Calculated properties

Within harmonic transition-state theory on RPBE//rev-vdW-DF2, the reaction Mo(CH2CHCH2)Cp(CO)2* → Mo(CH2CHCH2)Cp(CO)* + CO* on Mo(110) precovered with 11.4 H per nm² (in-plane cell area 1.75 nm²) (remark: an adsorbed state may be short-lived; the barrier may be far too high, as the top wasn't joined to the reactant; no saddle, as the path falls straight to the products; may be too fast, as any rise to the separated fragments isn't counted) is found to have a log10(k_f/s⁻¹) at 200 °C of 7.6, a log10(k_f/s⁻¹) at 300 °C of 8.7 and a log10(k_f/s⁻¹) at 400 °C of 9.5.
Within HSE06-D3(BJ)//r²SCAN+rVV10, the etch step (*N)2(*NH)Si(NH2) + HCl(g) + H2O(g) → (*N)2(*NH)SiCl + H2O(g) + NH3(g) (HCl replacing NH2, with H2O as the proton's relay) on β-phase Si₃N₄(0001) with mixed surface termination, 6.0 NH₂ plus 6.0 NH per nm² (surface area of 1.50 nm² per cell) (remark: not checked against measurements) is found to have an energy change of reaction, separated reactants to products after desorption of -0.48 eV, a reaction energy from the separated reactants to the adsorbed products, before desorption of -1.25 eV and an E_des,total (both gaseous products) of 0.77 eV.
Within r²SCAN+rVV10//rev-vdW-DF2, the Co(CO)₄* → Co(CO)₃* + CO* step on a mixed Co/Si-terminated CoSi(100) slab carrying 2.6 co-adsorbed N(CH₃)₂ per nm² (in-plane cell area 1.17 nm²) (remark: the same calculation in rev-vdW-DF2 missed its lab check on clean surfaces' barriers; the barrier may be too high, as the path starts above the reactants' lowest state; the saddle is mainly another motion than the bond's breaking; the slab's lower magnetic state isn't used; the clean surface's value is doubtful) is found to have a transition-state destabilization relative to the clean surface, both energies referenced to the gas (positive = less stable) of 0.56 eV.
An In atom (bonded to 5 O; 3.84 Å from the defect) at an O vacancy with one H 2.3 Å away (charge -1; as H on metal; the missing O was bonded to 1 In and 2 Ga; the metals nearest to the vacant site are Ga at 1.5 Å, Zn at 1.6 Å, Zn at 2.3 Å, Ga at 2.5 Å and Ga at 3.0 Å) in amorphous InGaZnO₄ (a-InGaZnO₄) was studied in LAK on r²SCAN geometries (remark: such values missed their lab check, which had only other elements; a learned potential made the glass; metals trap two of the electrons, and in HSE06 such forms are almost never as stable as charge +1; the sign means little, as η is near 1), where its ¹¹⁵In NQCC (C_Q) equals -129 MHz.